Calculated properties

Within ωB97M-V/SMD//B3LYP-D4 with no outer waters, [As(C<sub>2</sub>O<sub>4</sub>)(OH)<sub>2</sub>]⁻(aq) (seesaw, singlet, ligand bound by 2 carboxyl O; ligand, in any protonation state: oxalate) is found to have a lowest Wiberg bond order from As to the ligand's carboxyl O of 0.17, a highest Wiberg bond order from As to the ligand's carboxyl O of 0.57, a lowest Wiberg bond order from As to hydroxide of 0.77 and a highest Wiberg bond order from As to hydroxide of 0.83.